1. bare (100) face of Si with tilted dimers in p(2×2) periodicity, one impact of a neutral 25 eV Kr atom, at normal incidence, aiming point 0.1 Å from the highest Si atom, line of incidence 0.10 Å from surface Si and 1.82 Å from Si at a depth of 1.4 Å, substrate at 0 K, depths relative to the highest substrate atom, positive into the substrate: r2SCAN molecular dynamics (remark: one trajectory, not a mean) projectile depth d(t = 1.3 fs) -3.90 Å, projectile depth d(t = 9.9 fs) -3.25 Å, projectile depth d(t = 18.5 fs) -2.60 Å, projectile depth d(t = 27.4 fs) -1.96 Å, projectile depth d(t = 37.3 fs) -1.32 Å, projectile depth d(t = 51.5 fs) -0.69 Å